DFT results

Al on Si's site next to Sc on Si's site in 4H-SiC (space group P63mc) (4H polytype, charge -1, spin 1/2, on the hexagonal site of Si and the quasi-cubic site of Si, about Cs symmetry, nucleus: C with 3 Si at 1.85 Å and 1 Al at 1.95 Å, 3.08 Å from the atom with the most spin, mean of 2 alike) was studied in r2SCAN on HSE06 geometries (remark: in a test radical the isotropic part was over 25% off the all-electron value), where its isotropic HFCC for ¹³C equals 6.12 MHz and its dipolar ¹³C hyperfine coupling constant T (A∥ = a_iso + 2T) equals 3.07 MHz.

A defect pair of Al at a substitutional site and Mg at a substitutional site (Al_C–Mg_C) in diamond (carbon) (charge +1, spin 1, about C3v symmetry, nucleus: C with 4 C at 1.53 to 1.55 Å, 2.38 Å from the atom with the most spin, mean of 3 alike) was studied in PBEsol on HSE06 geometries, where its isotropic HFCC for ¹³C equals 9.84 MHz, its dipolar ¹³C hyperfine coupling constant T (A∥ = a_iso + 2T) equals 2.14 MHz and its integrated spin magnetization in the atom's Voronoi volume equals 0.031 electrons.